## RbBiAuCl₆ [C2]
r2SCAN+rVV10 results
energy offset ΔE to the next same-spin valence band: 0.80 eV